According to r2SCAN+SOC, the (010) surface of ScZr$_2$P (space group Cmcm) (10.4 Å thin film) has a workfunction of 3.81 eV.
According to HSE, a (11-20) film of Pt7Ni2 (about 7 Å thick ({211} on the underlying cubic axes), with Au for the outermost Pt) (remark: doubtful) has a workfunction of 5.03 eV.
At the GGA-PBEsol level, a thin (100)-oriented layer of CaIrSn (~11 Å thick, indexed on the ordered crystal's axes, outermost Ca replaced by Sr) shows a workfunction of 3.06 eV.
According to TM, the (100) surface of VTaC$_2$ (space group C2/m) (19.4 Å thin film) has a workfunction of 3.92 eV.
According to vdW-DF-cx, the (100) surface of D022 niobium trialuminide (space group I4/mmm) (5.7 Å thin film) has a workfunction of 4.16 eV.
At the r²SCAN level, the (100) surface of SrRu$_2$GeAs (space group I4mm) (4.2 Å thin film) shows a workfunction of 3.96 eV.
At the GGA-PBEsol level, the (110) surface of TiTa$_2$Ru$_4$Al (space group P4/mmm) (6.6 Å thin film) shows a workfunction of 4.75 eV.
According to r2SCAN+SOC, the (001) surface of Pd$_8$AuIn$_2$ (space group C2/m) (18.1 Å thin film) has a workfunction of 4.47 eV.
According to r²SCAN, the (11-20) surface of Ge$_4$C (space group R-3m) (5.6 Å thin film) has a workfunction of 4.65 eV.
According to HSE, the (10-11) surface of Sr$_4$In$_2$Ga (space group R-3m) (14.3 Å thin film) has a workfunction of 2.83 eV.
According to rev-vdW-DF2, the (110) surface of MoIr$_2$Al (space group P4/mmm) (6.0 Å thin film) has a workfunction of 5.05 eV.
At the HISS level, the (100) surface of W4Mn (space group I4/m) (3.4 Å film) (remark: doubtful) shows a workfunction of 3.86 eV.
According to HSE, a thin (010)-oriented layer of WSi$_2$C$_3$ (~14 Å thick, indexed on the ordered crystal's axes, outermost C replaced by Sn) has a workfunction of 4.04 eV.
According to HSEsol+SOC, the (001) surface of WIr2Al8 (space group Immm) (16.5 Å film) has a workfunction of 4.91 eV.
According to HSE, the (010) surface of NiBi$_3$ (space group Pnma) (6.1 Å thin film) has a workfunction of 3.96 eV.
According to GGA-PBEsol, the (001) surface of FeCo5Ga6 (space group Immm) (12.0 Å film) has a workfunction of 4.95 eV.
At the HSE level, a thin (100)-oriented layer of SrMg$_2$Ag$_4$ (~11 Å thick, indexed on the ordered crystal's axes, outermost Ag replaced by Au) shows a workfunction of 4.13 eV.
At the rVV10 level, a two-dimensional crystal of NbSn$_3$S$_8$ (space group P2/m) (layer count 1) shows a workfunction of 5.88 eV.
According to r2SCAN+rVV10, the (010) surface of Y$_4$RhNi (space group C2/c) (13.1 Å thin film) has a workfunction of 3.03 eV.
According to r²SCAN, the (11-20) surface of LaNbSi$_3$ (space group P6$_3$/mmc) (9.3 Å thin film) has a workfunction of 4.26 eV.
At the HISS level, the (100) surface of YFe$_4$Si$_2$ (space group P4$_2$/mnm) (7.0 Å thin film) (remark: doubtful) shows a workfunction of 4.55 eV.
According to DFT-LDA, the (10-10) surface of Nb2C (space group P-3m1) (8.1 Å film) has a workfunction of 3.58 eV.
According to GGA-PBEsol, the (11-20) surface of LaAu$_4$AgGa$_2$ (space group R-3m) (11.1 Å thin film) has a workfunction of 4.20 eV.
According to HSE, the (100) surface of CaHf$_2$Ir$_2$ (space group I4/mmm) (6.6 Å thin film) has a workfunction of 3.70 eV.